DFT results

crystal, symmetry, system, method, remark, result
Mg2PdSn2, I41/amd, "(001) facet, film 9.8 angstroms in thickness", sX-LDA, doubtful, "near-Fermi-level density of states (DOS, window half-width ≈ 0.2 eV) 0.376 states/eV per atom"
Y2Pt3NiGe4, C222, "Ga_Ge (site 2 of 3), on 1 of 12 sublattice sites", MACE-MPA-0 (machine-learned potential), -, energy of substitution -0.40 eV
SnTe3, P4/mmm, "As substituting for Sn, 1 in 8", HSE06 hybrid DFT, doubtful: it includes the strain energy of another functional's geometry, energy of substitution 1.24 eV
Sr3AsBi, Pmmn, "(100) facet, film 9.6 angstroms in thickness", DFT-LDA, doubtful: it includes the strain energy of another functional's geometry, surface formation energy 0.80 J m-2